Calculated properties

hexagonal NbMnAl [P6<sub>3</sub>/mmc], at the lattice parameters of NbMnGa; PBEsol+DMFT; largest local d moment surviving at long times in the paramagnet: 1.974 μ_B; maximum equal-time d-shell moment: 2.651 μ_B
Mn3CP [Cmcm]; PBEsol+DMFT; largest local d moment surviving at long times in the paramagnet: 1.914 μ_B; maximum equal-time d-shell moment: 2.590 μ_B
trigonal Ca<sub>2</sub>MnZnO<sub>2</sub>SeS [P3m1]; PBEsol+DMFT; largest local d moment surviving at long times in the paramagnet: 4.775 μ_B; maximum equal-time d-shell moment: 4.798 μ_B
tetragonal CoPt<sub>3</sub> [I4/mmm]; PBEsol+DMFT; largest local d moment surviving at long times in the paramagnet: 1.485 μ_B; maximum equal-time d-shell moment: 1.861 μ_B; QP mass enhancement: 2.494
TiTe [I41md], on the lattice of HfTe; PBEsol+DMFT; largest local d moment surviving at long times in the paramagnet: 0.248 μ_B; maximum equal-time d-shell moment: 1.745 μ_B; QP mass enhancement: 1.333
trigonal VSn<sub>2</sub>PtSe<sub>8</sub> [P-3m1]; PBEsol+DMFT (remark: doubtful: the cells may be in different spin or electronic states, so their differences needn't come from the stated change); largest local d moment surviving at long times in the paramagnet: 2.421 μ_B; maximum equal-time d-shell moment: 2.856 μ_B
rhombohedral TaMo<sub>2</sub>C<sub>2</sub> [R-3m]; PBEsol+DMFT; largest local d moment surviving at long times in the paramagnet: 0.103 μ_B; maximum equal-time d-shell moment: 1.759 μ_B; QP mass enhancement: 1.104
NbC [Immm]; PBEsol+DMFT; largest local d moment surviving at long times in the paramagnet: 0.053 μ_B; maximum equal-time d-shell moment: 1.653 μ_B; QP mass enhancement: 1.057
AuCuFe2O4 [P-6m2], +2.4% biaxial strain in the (0001) plane; PBEsol+DMFT; largest local d moment surviving at long times in the paramagnet: 4.760 μ_B; maximum equal-time d-shell moment: 4.783 μ_B
orthorhombic CuCo<sub>2</sub>Sn<sub>2</sub> [Pmma]; PBEsol+DMFT; largest local d moment surviving at long times in the paramagnet: 0.274 μ_B; maximum equal-time d-shell moment: 1.377 μ_B; QP mass enhancement: 1.465
monoclinic SrCaNi<sub>4</sub>F<sub>12</sub> [C2/m], +2% biaxial strain parallel to (001); PBEsol+DMFT; largest local d moment surviving at long times in the paramagnet: 1.935 μ_B; maximum equal-time d-shell moment: 1.951 μ_B
cubic MnAl<sub>12</sub> [Im-3]; PBEsol+DMFT; largest local d moment surviving at long times in the paramagnet: 0.210 μ_B; maximum equal-time d-shell moment: 1.947 μ_B; QP mass enhancement: 1.087